Computed values

At the PBEsol level, tetragonal SrGa2Se4 [I422, #97] shows a V/N of 25.9 Å3/atom.

At the HSE12s level, tetragonal LiAgIn2Se4 [I-4, #82] shows a bulk modulus of 40 GPa.

According to revTPSS, Na3AgTe [P63/m] (remark: doubtful: it includes the strain energy of another functional's geometry) has a ΔE_f of -0.43 eV/atom.

At the r2SCAN+D3(BJ) level, rhombohedral RbK4AuSb2 [R-3m, #166] (remark: doubtful: it includes the strain energy of another functional's geometry) shows a ΔE_f of -0.61 eV/atom.

According to DD-RSH-CAM, orthorhombic CsRbCaClI3 [Imm2, #44] has a calculated band-gap energy of 6.54 eV.

According to HSE06, MoV2TaC4 [R3m] has a ΔE_f of -0.39 eV/atom.

At the r2SCAN level, In4AsSb3 [P-4m2] shows a bulk modulus of 46 GPa.

According to LDA, rhombohedral BaSrPBr [R3m, #160] (remark: doubtful) has an orientationally averaged effective hole mass (harmonic average) of 2.274 m_e.